Simulation summary

Formula; Case; Functional; Remark; Result
a regular Si-Si bond with added F near the interface of SiO2 on Si(001) (model 3); 1.6 Å into the Si from interface 1; r2SCAN; "one site in one model; the passivant doesn't stay bonded at the defect; the defect moves or rebonds away from this site; not checked against measurements"; "binding energy (positive if bound) relative to interstitial F 8.1 Å into the Si (Fermi level at the VBM of Si) 1.28 eV; binding energy (positive if bound) relative to interstitial F 8.1 Å into the Si (Fermi level at mid-gap of Si) 1.66 eV; binding energy (positive if bound) relative to interstitial F 8.1 Å into the Si (Fermi level at the CBM of Si) 1.84 eV"
atomic Cl adsorbed on Mo/Si-terminated tetragonal MoSi2(110); -; rev-vdW-DF2; -; "zero-point energy change on adsorption 0.03 eV; net Bader charge on the adsorbate -0.56 e; work function change on adsorption (one adsorbate per 1.25 nm²) 0.41 eV; highest harmonic wavenumber of the adsorbate 274 cm-1"